Li2CaGeO4 [I-42m], -1% biaxial strain in the (001) plane | DFT (PBE) | strain energy Es 1.015 meV atom⁻¹ | direction-averaged in-plane stress σip (positive for tension) -1.327 GPa
GeSi2 [I-4m2] | GFN1-xTB (tight binding) | wavenumber of the lowest-lying optical phonon at the Brillouin zone centre (negative if imaginary) 82.30 cm^-1
Sn2PbBaO6 [Amm2] | r2SCAN meta-GGA (remark: without LO-TO splitting) | highest Γ-point phonon frequency 702 cm^-1
Sn2TeS2Se, sheet | MS2 (remark: doubtful) | vacuum work function 5.28 eV
AlCuTi2 [Cmmm], under 6 GPa | r2SCAN meta-GGA | atomic volume 14.4 A^3/atom
C49-TiSi2, -0.75% (001) biaxial strain | PET-OMat-S (machine-learned potential) | strain energy Es 1.166 meV atom⁻¹ | direction-averaged in-plane stress σip (positive for tension) -1.751 GPa
Al2GaNP2 [Imm2] | PET-OMAD-S (machine-learned potential) | atomic volume 16.7 A^3/atom
MoHfN2 [P-6m2], +0.8% [1-100] uniaxial strain | PET-OMat-S (machine-learned potential) | atomic volume 12.6 A^3/atom